First-principles data

Within r2SCAN+rVV10, cesium chromium telluride (CsCrTe2) (R-3m) is found to have a hole mass (harmonic mean over directions) of 0.419 m_e and a largest spin moment on one atom of 3.416 μB.
CuAg3Ge2S6 (P1) was studied in r²SCAN, where its hole mass (harmonic mean over directions) equals 0.531 m_e and its energy of mixing from Cu2GeS3 and Ag2GeS3 in the Cc structure equals 5.611 meV/atom.
calcium magnesium tin oxide (CaMgSn2O6) (R3) was studied in vdW-DF-C09 (remark: doubtful), where its hole mass (harmonic mean over directions) equals 2.894 m_e.
ordered Mg0.2Cd0.4Hg0.4Se (I-4m2) was studied in mTASK, where its hole mass (harmonic mean over directions) equals 0.357 m_e.
Within vdW-DF-C09, Ba2PI (R-3m) (remark: doubtful) is found to have a hole mass (harmonic mean over directions) of 1.595 m_e.
CsRbK2Pt2Te4 (C2) was studied in mBJ (remark: doubtful), where its hole mass (harmonic mean over directions) equals 1.455 m_e.
GeSSe (P21/c) was studied in r2SCAN+D3(BJ) (remark: doubtful), where its hole mass (harmonic mean over directions) equals 1.347 m_e.
Within r2SCAN+D3(BJ), an atomically thin sheet of ordered WSSe0.5Te0.5 (Cm) (1-layer-thick film) is found to have a hole mass (harmonic mean over directions) of 0.443 m_e.
Within rev-vdW-DF2, Lu5SbTeO12 (P1) is found to have a hole mass (harmonic mean over directions) of 2.404 m_e and an energy of mixing from Sb6TeO12 and Lu6TeO12 in the R-3 structure of 15.35 meV/atom.
Within r²SCAN, Cs2ZnSnTe4 (I-42m) is found to have a hole mass (harmonic mean over directions) of 0.569 m_e.
SrCaSCl2 (P2/m) was studied in DFT-LDA, where its hole mass (harmonic mean over directions) equals 0.970 m_e.
InSbO3 (R3m) was studied in GGA-PBEsol, where its hole mass (harmonic mean over directions) equals 1.894 m_e, its shear modulus (Hill average) equals 24.58 GPa, its Young's modulus (Hill average) equals 66.81 GPa, its elastic constant C11 equals 157.8 GPa and its elastic constant C12 equals 100.2 GPa.
ordered Cs0.5KNa0.5AuAs (Pm) was studied in GGA-PBEsol (remark: doubtful), where its hole mass (harmonic mean over directions) equals 1.637 m_e.
Within mBJ, LiBaSr3Bi3O12 (R-3m) is found to have a hole mass (harmonic mean over directions) of 1.314 m_e.
SnB2O3F2 (P31m) was studied in rVV10, where its hole mass (harmonic mean over directions) equals 1.535 m_e, its shear modulus (Hill average) equals 50.53 GPa, its Young's modulus (Hill average) equals 122.5 GPa, its elastic constant C11 equals 228.8 GPa and its elastic constant C12 equals 62.57 GPa.
rubidium potassium iodide (RbK2I3) (P-3m1) was studied in GGA-PBEsol, where its hole mass (harmonic mean over directions) equals 1.009 m_e, its shear modulus (Hill average) equals 5.82 GPa, its Young's modulus (Hill average) equals 14.98 GPa, its elastic constant C11 equals 19.15 GPa and its elastic constant C12 equals 6.46 GPa.
BaGeP2 (I-42d) was studied in DFT-LDA, where its hole mass (harmonic mean over directions) equals 0.356 m_e.
W2MoS4Te2 (Cm) was studied in SG4, where its hole mass (harmonic mean over directions) equals 0.939 m_e.
ordered CsK0.5Rb0.5HgTe (P4222) was studied in r²SCAN, where its hole mass (harmonic mean over directions) equals 0.818 m_e and its energy of mixing from CsRbHgTe and CsKHgTe in the P4222 structure equals 7.525 meV/atom.
Within r2SCAN+rVV10, an atomically thin sheet of thallium(I) oxide (Tl2O) (R-3m) (4 monolayers) (remark: doubtful) is found to have a hole mass (harmonic mean over directions) of 0.316 m_e.
Within vdW-DF, rubidium silver rhodium chloride (Rb2AgRhCl6) (Fm-3m) is found to have a hole mass (harmonic mean over directions) of 2.709 m_e.
Sn2TeSe6 (C2/m) was studied in TASK, where its hole mass (harmonic mean over directions) equals 0.575 m_e.
barium pyrovanadate (Ba2V2O7) (C2/m) was studied in r2SCAN+rVV10, where its hole mass (harmonic mean over directions) equals 2.715 m_e.
Within r²SCAN, SrPb3Ba2B2N6 (I4mm) is found to have a hole mass (harmonic mean over directions) of 0.298 m_e and a median energy of the optical transitions of 3.976 eV.
Within r²SCAN, Pb6Se3STe2 (C2) (remark: doubtful) is found to have a hole mass (harmonic mean over directions) of 0.130 m_e.
ordered In0.1Ga0.1Al0.8As0.8Sb0.2 (C2) was studied in GGA-PBEsol (remark: doubtful), where its hole mass (harmonic mean over directions) equals 0.196 m_e.
Within r²SCAN, CdSiAsP (I212121) is found to have a hole mass (harmonic mean over directions) of 0.237 m_e, a highest zone-centre vibration of the computed cell of 461.0 cm⁻¹ and an energy of mixing from CdSiP2 and CdSiAs2 in the I-42d structure of 6.296 meV/atom.
Within r²SCAN, lead titanate (PbTiO3) (P21/m) is found to have a hole mass (harmonic mean over directions) of 1.190 m_e.
Within DFT-LDA, an atomically thin sheet of lithium tin bromide (LiSnBr3) (Cmc21) (1-layer-thick film) is found to have a hole mass (harmonic mean over directions) of 0.912 m_e.
Within optB88-vdW, an atomically thin sheet of PtTeSe4 (P-1) (3 monolayers) (remark: doubtful: the gap is so narrow that the bands may be inverted) is found to have a hole mass (harmonic mean over directions) of 0.464 m_e.
Within GGA-PBEsol, rhodium tantalum oxide (RhTaO4) (P2/c) is found to have a hole mass (harmonic mean over directions) of 1.502 m_e, a shear modulus (Hill average) of 81.64 GPa, a Young's modulus (Hill average) of 219.3 GPa, a Poisson's ratio (Hill average) of 0.343 and a longitudinal speed of sound in a polycrystal of 6.213 km/s.
Sr6Se2TeS3 (Cm) was studied in HSE, where its hole mass (harmonic mean over directions) equals 0.525 m_e and its energy of mixing from Sr3SeTe2 and Sr3SeS2 in the P-3m1 structure equals 22.52 meV/atom.